HSE06 gives Si4C3Ge (space group Pmm2) (remark: without LO-TO splitting) a top zone-centre optical mode of 800 cm^-1.